DFT results

At the DFT-r2SCAN level, TlIr₂Sc₄ in #166 shows an average DOS within approximately ±0.2 eV of the Fermi level of 0.482 states/eV per atom. At the DFT-PBEsol level, AlAgPdHf in #111 shows an average DOS within approximately ±0.4 eV of the Fermi level of 0.401 states/eV per atom. At the EAM (force field) level, Al₆CuTi₂Pt₃ in #65 (remark: doubtful: it relaxed to a cell whose proportions differ from the given one's by over 8%) shows an atomic volume of 15.5 Å^3/atom. According to rev-vdW-DF2, Ga₄Se₄TeS in #12 (on the lattice of Sb4Se4TeS) has an average DOS within approximately ±0.2 eV of the Fermi level of 0.359 states/eV per atom. According to OFR2, TaNb₁₁ in #65 (at 9 GPa) has an average DOS within approximately ±0.4 eV of the Fermi level of 1.367 states/eV per atom. According to DFT-PBEsol, Al₂PtTa₆ in #189 has a calculated band gap E_g of 0.00 eV. According to PET-OMat-S (machine-learned potential), VBa₂O₃H in #71 has an atomic volume of 15.7 Å^3/atom. According to rev-vdW-DF2, MoS₃ in #62 (+1.2% biaxial strain in the (001) plane) has a calculated direct gap E_g,dir of 0.979 eV.